DFT results

With r2SCAN-D4//ωB97X-D3(BJ), we obtain for Pt⁺ production in the gas phase through e⁻ + PtI → Pt⁺ + I + 2e⁻ (remark: not checked against measurements; includes a large, rough spin-orbit shift) a thermodynamic threshold energy at 0 K of 11.79 eV. With PBEsol + Boltzmann transport with a constant mean free path, we obtain for NiGe2 (Cmce) (r2SCAN-relaxed structure, c < b < a) (remark: the same calculation in r2SCAN missed its lab check) a normal Hall coefficient at 295 K (low field along a, negative for n-type conduction) of 3.88 ×10⁻¹⁰ m³/C, an ordinary RH at 295 K (H ∥ b, low-field limit, negative if electron-like) of -0.799 ×10⁻¹⁰ m³/C, a low-field ordinary Hall coefficient RH at 295 K for B ∥ c of -1.14 ×10⁻¹⁰ m³/C and an ordinary Hall coefficient R0 in the weak-field limit at 295 K, averaged over directions (negative for electron-like carriers) of 0.647 ×10⁻¹⁰ m³/C.